Calculated properties

r2SCAN + Landauer transport gives the Σ11 (110) twist grain boundary in bcc W (remark: this method missed its lab check) an area-specific resistance of 1.90 fΩ m², a ⟨R⟩, average electron reflection probability of 60.4 % and a Landauer conductance per unit area of 0.3182 ×10¹⁵ S/m².

PBEsol + Landauer transport predicts that the Σ17 (223)[1-10] symmetric tilt grain boundary in bcc Nb (remark: the same calculation in r2SCAN missed its lab check) has an area-specific resistance of 0.515 fΩ m², a ⟨R⟩, average electron reflection probability of 49.4 % and a Landauer conductance per unit area of 0.9594 ×10¹⁵ S/m².